Calculated properties

formula; system; functional; remark; result
α-SiO2(0001) (quartz) bearing 9.7 geminal Si-OH groups per nm²; ordered monolayer of the silanetriol C4H12O3Si (O-H* + R-Si(OH)3 → O-Si(OH)2R* + H2O, R = butyl); BEEF-vdW on rev-vdW-DF2 geometries; "not checked against measurements; the silanes aren't cross-linked; a small difference, which magnifies errors; at one density or more, includes a rearrangement of the surface"; reaction energy per added molecule (on going from 3.25 to 4.87 per nm², negative if favourable) -0.4 eV
amorphous Si3N4 with 4.3 NH2 and 4.3 NH per nm²; inhibitor layer of acetylacetone (enol) (bound by Hacac + NH2* → C5H7O2* + NH3), 1.16 nm² cell; rev-vdW-DF2//r2SCAN+rVV10; "r2SCAN+rVV10 missed its lab check on layers' densities and losses; one patch of a glass that a learned potential made; the slab has a lower form; this layer may not form"; "reaction energy per added molecule (from 0 to 0.9 per nm²) -0.37 eV; reaction energy per added molecule (from 0.9 to 1.7 per nm²) -0.19 eV; reaction energy per added molecule (from 1.7 to 2.6 per nm²) -0.35 eV; reaction energy per added molecule (from 2.6 to 3.4 per nm²) 0.07 eV; reaction energy per added molecule (from 3.4 to 4.3 per nm²) 2.01 eV"
Ag(111) (clean surface); ordered monolayer of the phosphonic acid C18H39O3P (R-PO(OH)2 → RPO3H* + ½ H2, R = octadecyl); rev-vdW-DF2; "not checked against measurements; a small difference, which magnifies errors"; "reaction energy per added molecule (on going from 3.47 to 3.97 per nm², negative if favourable) -2.6 eV; reaction energy per added molecule (on going from 3.97 to 4.63 per nm², negative if favourable) -2.3 eV"
bare (110) face of molybdenum; inhibitor layer of C6H6 (bound by C6H6 → C6H5* + ½ H2), 1.54 nm² cell; rev-vdW-DF2//r2SCAN+rVV10; r2SCAN+rVV10 missed its lab check on layers' densities and losses; "reaction energy per added molecule (from 0 to 0.7 per nm²) -1.82 eV; reaction energy per added molecule (from 0.7 to 1.3 per nm²) -1.79 eV; reaction energy per added molecule (from 1.3 to 2 per nm²) -1.53 eV; reaction energy per added molecule (from 2 to 2.6 per nm²) -1.38 eV; reaction energy per added molecule (from 2.6 to 3.3 per nm²) 1.01 eV"
pristine m-WO3(001); ordered monolayer of the alcohol C4H10O (R-OH → RO* + H*, R = butyl, H* on a surface anion); r2SCAN+rVV10 on rev-vdW-DF2 geometries; "not checked against measurements; a small difference, which magnifies errors; at one density or more, protons moved, so the layer isn't quite the equation's product"; reaction energy per added molecule (on going from 1.84 to 3.69 per nm², negative if favourable) -1.6 eV
hydroxyl-covered wurtzite ZnO(0001) (bridging OH coverage 5.6 nm⁻²); inhibitor layer of aniline (bound by aniline + OH* → C6H6N* + H2O), 1.44 nm² cell; HSE06-D3(BJ)//r2SCAN+rVV10; "r2SCAN+rVV10 missed its lab check on layers' densities and losses; the full layer is unfavourable at 200 °C and 100 Pa"; "reaction energy per added molecule (from 4.2 to 4.9 per nm²) 0.33 eV; reaction energy per added molecule (from 4.9 to 5.5 per nm²) 1.33 eV"
bare Rh(111); ordered monolayer of the thiol C8H18S (R-SH → RS* + ½ H2, R = octyl); rev-vdW-DF2; "not checked against measurements; a small difference, which magnifies errors"; "reaction energy per added molecule (on going from 4.02 to 4.60 per nm², negative if favourable) -2.1 eV; reaction energy per added molecule (on going from 4.60 to 5.36 per nm², negative if favourable) -1.6 eV"
pristine m-HfO2(001); ordered monolayer of the phosphonic acid C4H11O3P (R-PO(OH)2 → RPO3H* + H*, R = butyl, H* on a surface anion); r2SCAN+rVV10 on rev-vdW-DF2 geometries; "not checked against measurements; a small difference, which magnifies errors; at one density or more, includes a rearrangement of the surface; at one density or more, protons moved, so the layer isn't quite the equation's product"; reaction energy per added molecule (on going from 2.53 to 3.79 per nm², negative if favourable) -3.0 eV
bare Cu(111); ordered monolayer of the phosphonic acid C4H11O3P (R-PO(OH)2 → RPO3* + H2, R = butyl); optB88-vdW on rev-vdW-DF2 geometries; "not checked against measurements; a small difference, which magnifies errors"; reaction energy per added molecule (on going from 3.64 to 4.55 per nm², negative if favourable) -2.8 eV
bare Cu2O(111); ordered monolayer of the thiol C8H18S (R-SH → RS* + H*, R = octyl, H* on a surface anion); BEEF-vdW on rev-vdW-DF2 geometries; "not checked against measurements; a non-stoichiometric surface may be more stable; a small difference, which magnifies errors; at one density or more, the molecules pull a cation off the surface, and may etch it; at one density or more, includes a rearrangement of the surface"; reaction energy per added molecule (on going from 3.23 to 4.84 per nm², negative if favourable) -1.6 eV
fluorine-functionalized amorphous Al2O3 at a coverage of 7.2 F/nm²; inhibitor layer of (dimethylamino)trimethylsilane (bound by SiMe3(NMe2) → SiMe3(NMe2)*), 1.11 nm² cell; HSE06-D3(BJ)//r2SCAN+rVV10; "r2SCAN+rVV10 missed its lab check on layers' densities and losses; one more molecule would fit; one patch of a glass that a learned potential made; the slab has a lower form"; "reaction energy per added molecule (from 0 to 0.9 per nm²) -1.92 eV; reaction energy per added molecule (from 0.9 to 1.8 per nm²) -0.67 eV"
Au(111) (clean surface); ordered monolayer of the thiol C11H24S (R-SH → RS* + ½ H2, R = undecyl); BEEF-vdW on rev-vdW-DF2 geometries; "not checked against measurements; without the metal adatoms that real thiolates bind; without the herringbone reconstruction; a small difference, which magnifies errors"; "reaction energy per added molecule (on going from 3.92 to 4.58 per nm², negative if favourable) -1.2 eV; reaction energy per added molecule (on going from 4.58 to 5.49 per nm², negative if favourable) 1.5 eV"
clean anatase TiO2(101) surface; ordered monolayer of the phosphonic acid C12H11O3P (R-PO(OH)2 → RPO3H* + H*, R = biphenyl-4-yl, H* on a surface anion); optB88-vdW on rev-vdW-DF2 geometries; "not checked against measurements; a small difference, which magnifies errors"; reaction energy per added molecule (on going from 2.58 to 3.45 per nm², negative if favourable) -3.6 eV
bare W(110); inhibitor layer of butylsilane (bound by SiH3(nBu) → SiC4H11* + ½ H2), 1.48 nm² cell; r2SCAN+rVV10; this method missed its lab check on layers' densities and losses; "reaction energy per added molecule (from 0 to 0.7 per nm²) -2.89 eV; reaction energy per added molecule (from 0.7 to 1.3 per nm²) -2.98 eV; reaction energy per added molecule (from 1.3 to 2 per nm²) -2.98 eV; reaction energy per added molecule (from 2 to 2.7 per nm²) -2.86 eV; reaction energy per added molecule (from 2.7 to 3.4 per nm²) -3.18 eV; reaction energy per added molecule (from 3.4 to 4 per nm²) -3.79 eV"
TiN (100), bare; inhibitor layer of hexamethyldisilazane (bound by SiMe3(NHSiMe3) → Si2C6H18N* + ½ H2), 1.78 nm² cell; RPBE//r2SCAN+rVV10; "r2SCAN+rVV10 missed its lab check on layers' densities and losses; its electronic state is in doubt"; "reaction energy per added molecule (from 0 to 0.6 per nm²) 1.32 eV; reaction energy per added molecule (from 0.6 to 1.1 per nm²) 1.63 eV; reaction energy per added molecule (from 1.1 to 1.7 per nm²) 1.59 eV; reaction energy per added molecule (from 1.7 to 2.2 per nm²) 5.09 eV"
pristine m-ZrO2(-111); ordered monolayer of the carboxylic acid C19H38O2 (R-COOH → RCOO* + H*, R = octadecyl, H* on a surface anion); BEEF-vdW on rev-vdW-DF2 geometries; "not checked against measurements; a small difference, which magnifies errors"; reaction energy per added molecule (on going from 2.25 to 4.51 per nm², negative if favourable) -1.9 eV
Ru(0001) (clean surface); ordered monolayer of the phosphonic acid C12H11O3P (R-PO(OH)2 → RPO3H* + ½ H2, R = biphenyl-4-yl); r2SCAN+rVV10 on rev-vdW-DF2 geometries; "not checked against measurements; a small difference, which magnifies errors"; "reaction energy per added molecule (on going from 3.17 to 3.97 per nm², negative if favourable) -3.8 eV; reaction energy per added molecule (on going from 3.97 to 4.54 per nm², negative if favourable) -2.9 eV"
bare (0001) face of cobalt; inhibitor layer of acetic acid (bound by AcOH → C2H3O2* + ½ H2), 1.47 nm² cell; rev-vdW-DF2//r2SCAN+rVV10; r2SCAN+rVV10 missed its lab check on layers' densities and losses; "reaction energy per added molecule (from 0 to 0.7 per nm²) -0.88 eV; reaction energy per added molecule (from 0.7 to 1.4 per nm²) -0.94 eV; reaction energy per added molecule (from 1.4 to 2 per nm²) -1.02 eV; reaction energy per added molecule (from 2 to 2.7 per nm²) -0.95 eV; reaction energy per added molecule (from 2.7 to 4.1 per nm²) -0.95 eV; reaction energy per added molecule (from 4.1 to 4.8 per nm²) -1.11 eV"